DFT results

Within r2SCAN+rVV10, La8As3Te4S [R-3m] is found to have a cell volume per atom of 31.0 Å^3/atom.
Within r2SCAN+rVV10, KCdInBr6 [#163] is found to have a cell volume per atom of 33.1 Å^3/atom.
LiSn(PO4)(OH) [#2] was studied in r2SCAN, where its cell volume per atom equals 11.9 Å^3/atom.
Ca2Ni16Ga [#160] was studied in r2SCAN, where its cell volume per atom equals 12.5 Å^3/atom.